Formula  Symmetry  Theory  Remark  Surface energy [J m-2]
monoclinic AgCaSrIO₆ (011) surface  Pc, no. 7  r²SCAN  may be polar  0.86
cubic Ir₇Mg₄As₆ (110) surface  Im3̄m, no. 229  r²SCAN  -  1.33
rhombohedral Fe₃MnSi₄ (0001) surface  R3, no. 146  r²SCAN  -  2.13
rhombohedral ordered MoSe₁.₅S₀.₅ (0001) surface  R3m, no. 160  r²SCAN  -  0.04